Computed values

| Compound | Symmetry | Case | Functional | Result |
|---|---|---|---|---|
| tetragonal LaSc$_{2}$Ni | P4/mmm | - | r2SCAN+rVV10 | density of states N(E) averaged over approximately E$_{F}$ ± 0.4 eV 1.044 states/eV per atom |
| monoclinic Zr$_{2}$NiGe$_{2}$ | C2/m | Co$_\text{Ni}$, 1 in 6 | r²SCAN | density of states N(E) averaged over approximately E$_{F}$ ± 0.4 eV 0.487 states/eV per atom |
| W | Pm-3n | - | HSE | density of states N(E) averaged over approximately E$_{F}$ ± 0.4 eV 0.289 states/eV per atom |
| tetragonal Hf$_{4}$Zr$_{3}$C$_{2}$N$_{5}$ | I4mm | P$_\text{N}$ (site 5 of 5), 10% P | GGA-PBEsol | density of states N(E) averaged over approximately E$_{F}$ ± 0.4 eV 0.276 states/eV per atom |
| Mg4YPt2 | P42/mnm | Ag substituting for Mg, 1 in 32 | HISS | density of states N(E) averaged over approximately E$_{F}$ ± 0.4 eV 0.394 states/eV per atom |
| Mg4FeRh5 | P4/mmm | Pt substituting for Rh (site 2 of 3), 20% Pt | GGA-PBEsol | density of states N(E) averaged over approximately E$_{F}$ ± 0.4 eV 0.692 states/eV per atom; spin polarisation near the Fermi level -18.67 %; net spin magnetic moment per cell 4.151 Bohr magnetons; maximum atom-resolved spin moment 3.246 Bohr magnetons |
| monoclinic MgYAg$_{6}$ | C2/m | neutral Va$_\text{Y}$, 32-atom cell | GGA-PBEsol | density of states N(E) averaged over approximately E$_{F}$ ± 0.4 eV 0.395 states/eV per atom |
| hexagonal Be$_{2}$Ru | P6$_{3}$/mmc | neutral Ru$_\text{Be}$ (site 1 of 2), 36-atom cell | HSE | density of states N(E) averaged over approximately E$_{F}$ ± 0.4 eV 0.488 states/eV per atom |
| Nb | Im-3m | Pt substituting for Nb, 1 in 32 | BEEF-vdW | density of states N(E) averaged over approximately E$_{F}$ ± 0.4 eV 1.337 states/eV per atom |
| tetragonal HfTi$_{2}$N$_{3}$ | P4/nmm | S$_\text{N}$ (next to 6 Ti), 1 in 24 | OFR2 | density of states N(E) averaged over approximately E$_{F}$ ± 0.4 eV 0.394 states/eV per atom |
| orthorhombic Pt$_{4}$NiAl$_{5}$ | Cmmm | - | GGA-PBEsol | density of states N(E) averaged over approximately E$_{F}$ ± 0.4 eV 0.377 states/eV per atom |
| cubic K$_{2}$TaSnO$_{6}$ | Fm$\bar{3}$m | neutral Va$_\text{O}$, 30-atom cell | GGA-PBEsol | density of states N(E) averaged over approximately E$_{F}$ ± 0.4 eV 0.379 states/eV per atom |